At the r2SCAN+rVV10 level, PtSb2S4 (space group I4cm, #108) shows a net magnetic moment of 0.00 μB/atom. According to r2SCAN+U, CaMgO2 (space group C2/c, #15) has a formation energy of -3.06 eV/atom. According to PBEsol+DMFT at 600 K, CaV3O7 (space group Pnma, #62) (double counting: following, bands: pbesol, kelvin: 600) has a magnetic ions' share of the states at the poorer edge of the gap by DMFT, taken as 0 if there is no gap or a wide band sets it of 81 %. At the r²SCAN level, Sr2AlIrS5 (space group P3m1, #156) shows a net magnetic moment of 0.00 μB/atom. According to r2SCAN+rVV10, SO (space group C2221, #20) has a density of 2.42 g/cm³, an energy above competing phases of 138 meV/atom and a cohesive energy of 3.62 eV/atom. At the r²SCAN level, Ag3Cu4O8 (space group C2/m) shows a density of 6.50 g/cm³, an energy above competing phases of 63 meV/atom, a cohesive energy of 3.58 eV/atom and a states at Fermi level of 0.41 per eV per atom. According to r²SCAN, alpha-MoSi2(110) surface has a work function of 4.09 eV. Experimentally, MoSi2 (I4/mmm) has a work function of 4.73 eV. According to derived from DFT (r2SCAN), NaTi(HF2)F4 (space group P-1) has a band gap of the r2SCAN run from which G0W0 starts of 4.97 eV.